Calculated properties

r²SCAN0 predicts that K2LiAlF6 in P63mc has a formation energy of -3.57 eV per atom.

r2SCAN gives Ru2SeS3 in P21 a theoretical band gap of 0.71 eV.

In the lab, AgSbSe2 (R-3m) shows a density of 6.6 g/cm³ (rhombohedral). In the lab, AgSbSe2 (Fm-3m) shows a band gap of 0.58 eV (298 K). HSEsol gives AgSbSe2 in R-3m a theoretical least direct gap of 0.92 eV, a theoretical band gap with spin-orbit coupling of 0.11 eV, a density of 7.01 g/cm³ and an energy above competing phases of 31 meV/atom.

r2SCAN predicts that V4MoC5 in I4/m has a volume of 9.2 Å³ per atom.

r²SCAN+rVV10 predicts that Li2GeS3 in Cmc2_1 has a theoretical band gap of 2.79 eV.

r2SCAN predicts that Co4Fe5Ge3O16 in C2 has a net magnetic moment of 0.86 μB per atom.

HSE06 gives Cs2ThBr6 in Fm-3m a theoretical least direct gap of 5.25 eV and a theoretical band gap with spin-orbit coupling of 5.09 eV.

PBE gives Heusler DyPd2Sn a bulk modulus of 109 GPa.

PBE predicts that Ba4SrPtTl2 in Fmmm has a net magnetic moment of 0.00 μB per atom.

HSE06 gives SrLu2O4 in Fd-3m a theoretical band gap of 4.91 eV.

r2SCAN gives Sc3MgNi2Si4 in Cm a density of 4.03 g/cm³, an energy above competing phases of 45 meV/atom, a cohesive energy of 4.91 eV/atom and a states at Fermi level of 0.48 per eV per atom.

r²SCANh predicts that Ba2CaPoO6 in R-3 has a formation energy of -2.38 eV per atom.

PBE gives TlCdF3 in I4/mcm a formation energy of -2.02 eV per atom.

HSE06 gives CaTiF6 in Fm-3m a theoretical band gap of 7.06 eV.

G0W0 from r²SCAN, before the exciton gives LiPO3 in Pbcn a theoretical band gap by G0W0, before the exciton of 9.96 eV.

PBE predicts that Gd2Co6Ni11 in R-3m has a density of 9.01 g/cm³, an energy above competing phases of 57 meV/atom, a cohesive energy of 4.88 eV/atom and a states at Fermi level of 0.95 per eV per atom.

r²SCAN+U predicts that TlFeO2 in R-3c has a density of 7.52 g/cm³ and an energy above competing phases of -19 meV/atom.

DD-RSH-CAM with spin-orbit coupling gives Na2GeP2Se6 in C2/m a theoretical band gap of 1.86 eV.

r2SCAN gives Na3Mo4O12 in P4/mmm a density of 4.70 g/cm³, an energy above competing phases of 17 meV/atom, a cohesive energy of 5.32 eV/atom and a states at Fermi level of 0.19 per eV per atom.

In the lab, In0.5Ga0.5As (alloy, F-43m) shows a band gap of 0.72 eV (polycrystal, 300 K, direct, n = 5e16 to 2.5e18 cm-3, photoconductivity). HSE06 gives CuAu-I ordered In0.5Ga0.5As a theoretical least direct gap of 0.63 eV.

HSE06+D3 gives PtBTe3 in R-3 a density of 9.17 g/cm³ and an energy above competing phases of 43 meV/atom.

HSE06, on r²SCAN+rVV10's cells predicts that Rb2LiRhBr6 in P-3m1 has a HSE06 gap's slope with pressure of -103.4 meV per GPa.

r2SCAN gives Cr4O5 in I-4m2 a net magnetic moment of 0.00 μB per atom.

r²SCAN+rVV10 predicts that Sr2MnOsO6 in P4/mnc has a formation energy of -2.39 eV per atom.